Simulation summary

rev-vdW-DF2 predicts that the reaction Al(CH3CH(CH2)CH3)(N(CH3)2)* → Al(N(CH3)2)* + CH3CH(CH2)CH3* on Al/Sc-terminated Al3Sc(111) (remark: the barrier may be too low, as DFT didn't follow the whole path) has a dTS(Al-C), breaking bond of 2.81 Å, a ν_imag of the transition state (magnitude, slab frozen) of 87 cm⁻¹, a q_Bader(ads) at the TS of -1.06 e and a zero-point energy contribution to the forward activation barrier of -0.03 eV.
rev-vdW-DF2 gives the dissociation of adsorbed AlH(CH₃)F into adsorbed AlHF and CH₃ on the Al-terminated RuAl(100) surface a dTS(Al-C), breaking bond of 3.67 Å, a ν_imag of the transition state (magnitude, slab frozen) of 212 cm⁻¹, a q_Bader(ads) at the TS of -1.66 e and a zero-point energy contribution to the forward activation barrier of -0.07 eV.